Computed values

Q: What does r²SCAN shifted to the HSE06 gap give for MgAl2TiO6 (space group R3)?
A: The refractive index at long wavelengths is 1.92, the electronic permittivity is 3.68, the refractive index at 589 nm is 1.95, the birefringence at long wavelengths is 0.062, the birefringence at 589 nm is 0.069 and the Abbe number is 37.

Task: estimate the r²SCAN+rVV10 shifted to the HSE06 gap result for FrLiCdS₂ (space group I4̄m2).
Answer: refractive index at long wavelengths 2.12, electronic permittivity 4.49, refractive index at 589 nm 2.21, birefringence at long wavelengths 0.041, birefringence at 589 nm 0.048 and Abbe number 15

Task: estimate the r²SCAN+U shifted to the HSE06 gap result for Rb2HgNiF6 (space group Fm-3m).
Answer: refractive index at long wavelengths 1.59, electronic permittivity 2.53, refractive index at 589 nm 1.61, Abbe number 41, onset of direct absorption at 1 per μm 4.64 eV and theoretical onset above band gap 1.12 eV

Task: estimate the r²SCAN+rVV10 shifted to the HSE06 gap result for C₄H₆N₄O₃S₂ (space group P1̄).
Answer: refractive index at long wavelengths 1.79, electronic permittivity 3.22, refractive index at 589 nm 1.84, birefringence at long wavelengths 0.362, birefringence at 589 nm 0.407 and Abbe number 26